Calculated properties

| Compound | Symmetry | Theory | Result |
|---|---|---|---|
| Ra$_{3}$Tl$_{2}$O$_{6}$ | I4/mmm, no. 139 | r²SCAN | density of states at the Fermi energy including spin-orbit interaction 0.08 per eV per atom |
| IrNi$_{2}$Ti$_{3}$ | Cmmm, no. 65 | r²SCAN | density of states at the Fermi energy including spin-orbit interaction 0.66 per eV per atom; binding energy per atom relative to free atoms (SOC included) 5.49 eV/atom |
| Pt$_{9}$PdTi$_{2}$ | P4/mmm, no. 123 | r²SCAN | density of states at the Fermi energy including spin-orbit interaction 0.78 per eV per atom |
| AuPtSr$_{2}$ | P2$_{1}$/m, no. 11 | r²SCAN | density of states at the Fermi energy including spin-orbit interaction 0.40 per eV per atom |
| SnHf$_{4}$Sb$_{7}$ | Pm, no. 6 | r²SCAN | density of states at the Fermi energy including spin-orbit interaction 0.28 per eV per atom |
| AuCu$_{2}$Sc$_{3}$ | P4/mmm, no. 123 | r²SCAN | density of states at the Fermi energy including spin-orbit interaction 0.65 per eV per atom |
| AcPdSb | P63/mmc | r²SCAN+rVV10 | density of states at the Fermi energy including spin-orbit interaction 0.14 per eV per atom |
| Pt$_{3}$NiY$_{4}$ | Pm, no. 6 | r²SCAN | density of states at the Fermi energy including spin-orbit interaction 0.61 per eV per atom; binding energy per atom relative to free atoms (SOC included) 5.63 eV/atom |
| Bi$_{5}$Sn$_{2}$Ba$_{5}$ | C2/m, no. 12 | r²SCAN+rVV10 | density of states at the Fermi energy including spin-orbit interaction 0.34 per eV per atom |
| InHoTe$_{2}$ | R$\bar{3}$m, no. 166 | r²SCAN+rVV10 | density of states at the Fermi energy including spin-orbit interaction 0.02 per eV per atom |
| MoTa$_{2}$ | Cmcm, no. 63 | r²SCAN | density of states at the Fermi energy including spin-orbit interaction 0.77 per eV per atom |
| FeIr3Ga2 | P4/mmm | r²SCAN | density of states at the Fermi energy including spin-orbit interaction 0.26 per eV per atom |
| Ni$_{15}$Mn$_{4}$Hf | P4/mmm, no. 123 | r²SCAN | density of states at the Fermi energy including spin-orbit interaction 0.43 per eV per atom; binding energy per atom relative to free atoms (SOC included) 4.61 eV/atom |
| SnPt$_{2}$MgSr | I$\bar{4}$m2, no. 119 | r²SCAN | density of states at the Fermi energy including spin-orbit interaction 0.43 per eV per atom |
| Sn$_{2}$Pd$_{2}$Rh$_{4}$B | I4/mmm, no. 139 | r²SCAN | density of states at the Fermi energy including spin-orbit interaction 0.69 per eV per atom |
| Sn$_{2}$NiY | Cmcm, no. 63 | r²SCAN | density of states at the Fermi energy including spin-orbit interaction 0.40 per eV per atom |